Task: estimate the r2SCAN shifted to the HSE06 gap result for RbBe2RhF8 [R-3m, rhombohedral].
Answer: E_onset (direct absorption, α = 1/μm) 4.69 eV, theoretical absorption edge offset above Eg 0.13 eV, E_onset (direct absorption, α = 10/μm) 6.28 eV, linear absorption coefficient (direct transitions, 589 nm) 0.00 per μm and photovoltaic efficiency limit of a 0.5 μm film from direct optical transitions 0.0 %

Task: estimate the r2SCAN shifted to the HSE06 gap result for Na2Cu3O4 [C2/m, monoclinic].
Answer: E_onset (direct absorption, α = 1/μm) 2.91 eV, theoretical absorption edge offset above Eg 0.17 eV, E_onset (direct absorption, α = 10/μm) 3.39 eV, linear absorption coefficient (direct transitions, 589 nm) 0.00 per μm and photovoltaic efficiency limit of a 0.5 μm film from direct optical transitions 4.9 %

Task: estimate the r2SCAN shifted to the HSE06 gap result for CaMg30ZnO32 [P4/mmm, tetragonal].
Answer: E_onset (direct absorption, α = 1/μm) 6.40 eV, theoretical absorption edge offset above Eg 0.38 eV, E_onset (direct absorption, α = 10/μm) 6.91 eV, linear absorption coefficient (direct transitions, 589 nm) 0.00 per μm and photovoltaic efficiency limit of a 0.5 μm film from direct optical transitions 0.0 %

Q: What does r2SCAN shifted to the HSE06 gap give for AgZnVO4 [I-4, tetragonal]?
A: The E_onset (direct absorption, α = 1/μm) is 3.85 eV, the theoretical absorption edge offset above Eg is 0.09 eV, the E_onset (direct absorption, α = 10/μm) is 4.14 eV, the linear absorption coefficient (direct transitions, 589 nm) is 0.00 per μm and the photovoltaic efficiency limit of a 0.5 μm film from direct optical transitions is 0.2 %.

Q: What does r2SCAN+U shifted to the HSE06 gap give for RaGd2CoO5 [Immm, orthorhombic]?
A: The E_onset (direct absorption, α = 1/μm) is 4.08 eV, the theoretical absorption edge offset above Eg is 0.63 eV, the E_onset (direct absorption, α = 10/μm) is 4.95 eV, the linear absorption coefficient (direct transitions, 589 nm) is 0.00 per μm and the photovoltaic efficiency limit of a 0.5 μm film from direct optical transitions is 0.1 %.

Task: estimate the r2SCAN shifted to the HSE06 gap result for KCaF3 [Pnma].
Answer: E_onset (direct absorption, α = 1/μm) 9.02 eV, theoretical absorption edge offset above Eg 0.05 eV, E_onset (direct absorption, α = 10/μm) 9.71 eV, linear absorption coefficient (direct transitions, 589 nm) 0.00 per μm and photovoltaic efficiency limit of a 0.5 μm film from direct optical transitions 0.0 %

Q: What does r2SCAN+rVV10 shifted to the HSE06 gap give for C8H14CdO12 [P-1, triclinic]?
A: The E_onset (direct absorption, α = 1/μm) is 4.85 eV, the theoretical absorption edge offset above Eg is 0.31 eV, the E_onset (direct absorption, α = 10/μm) is 5.16 eV, the linear absorption coefficient (direct transitions, 589 nm) is 0.00 per μm and the photovoltaic efficiency limit of a 0.5 μm film from direct optical transitions is 0.0 %.

Task: estimate the r2SCAN shifted to the HSE06 gap result for LiLa3SnS7 [P63].
Answer: E_onset (direct absorption, α = 1/μm) 3.46 eV, theoretical absorption edge offset above Eg 0.37 eV, E_onset (direct absorption, α = 10/μm) 3.60 eV, linear absorption coefficient (direct transitions, 589 nm) 0.00 per μm and photovoltaic efficiency limit of a 0.5 μm film from direct optical transitions 1.3 %

Task: estimate the r2SCAN+rVV10 shifted to the HSE06 gap result for C13H16N2O9 [P21].
Answer: E_onset (direct absorption, α = 1/μm) 4.77 eV, theoretical absorption edge offset above Eg 0.00 eV, E_onset (direct absorption, α = 10/μm) 4.77 eV, linear absorption coefficient (direct transitions, 589 nm) 0.00 per μm and photovoltaic efficiency limit of a 0.5 μm film from direct optical transitions 0.0 %

Task: estimate the r2SCAN+rVV10 shifted to the HSE06 gap result for CsPbPuCl6 [P1, triclinic].
Answer: E_onset (direct absorption, α = 1/μm) 5.23 eV, theoretical absorption edge offset above Eg 1.62 eV, E_onset (direct absorption, α = 10/μm) 6.02 eV, linear absorption coefficient (direct transitions, 589 nm) 0.00 per μm and photovoltaic efficiency limit of a 0.5 μm film from direct optical transitions 0.1 %

Task: estimate the r2SCAN+rVV10 shifted to the HSE06 gap result for C2H7NaO4S2 [Pna21, orthorhombic].
Answer: E_onset (direct absorption, α = 1/μm) 5.76 eV, theoretical absorption edge offset above Eg 0.00 eV, E_onset (direct absorption, α = 10/μm) 6.31 eV, linear absorption coefficient (direct transitions, 589 nm) 0.00 per μm and photovoltaic efficiency limit of a 0.5 μm film from direct optical transitions 0.0 %

Task: estimate the r2SCAN shifted to the HSE06 gap result for LaScTeO6 [P-31c, trigonal].
Answer: E_onset (direct absorption, α = 1/μm) 5.62 eV, theoretical absorption edge offset above Eg 0.31 eV, E_onset (direct absorption, α = 10/μm) 5.88 eV, linear absorption coefficient (direct transitions, 589 nm) 0.00 per μm and photovoltaic efficiency limit of a 0.5 μm film from direct optical transitions 0.0 %

Q: What does r2SCAN+U shifted to the HSE06 gap give for CaMnP2O7 [P21/c, monoclinic]?
A: The E_onset (direct absorption, α = 1/μm) is 6.49 eV, the theoretical absorption edge offset above Eg is 0.77 eV, the E_onset (direct absorption, α = 10/μm) is 7.94 eV, the linear absorption coefficient (direct transitions, 589 nm) is 0.00 per μm and the photovoltaic efficiency limit of a 0.5 μm film from direct optical transitions is 0.0 %.

Q: What does r2SCAN shifted to the HSE06 gap give for Na2SbB3O8 [P21/c, monoclinic]?
A: The E_onset (direct absorption, α = 1/μm) is 6.26 eV, the theoretical absorption edge offset above Eg is 0.41 eV, the E_onset (direct absorption, α = 10/μm) is 6.77 eV, the linear absorption coefficient (direct transitions, 589 nm) is 0.00 per μm and the photovoltaic efficiency limit of a 0.5 μm film from direct optical transitions is 0.0 %.

Q: What does r2SCAN shifted to the HSE06 gap give for K3Zn2HF6 [I4/mmm, tetragonal]?
A: The E_onset (direct absorption, α = 1/μm) is 6.45 eV, the theoretical absorption edge offset above Eg is 1.33 eV, the E_onset (direct absorption, α = 10/μm) is 6.55 eV, the linear absorption coefficient (direct transitions, 589 nm) is 0.00 per μm and the photovoltaic efficiency limit of a 0.5 μm film from direct optical transitions is 0.0 %.

Task: estimate the r2SCAN shifted to the HSE06 gap result for BaSnV2O8 [C2/m, monoclinic].
Answer: E_onset (direct absorption, α = 1/μm) 5.12 eV, theoretical absorption edge offset above Eg 0.28 eV, E_onset (direct absorption, α = 10/μm) 5.22 eV, linear absorption coefficient (direct transitions, 589 nm) 0.00 per μm and photovoltaic efficiency limit of a 0.5 μm film from direct optical transitions 0.0 %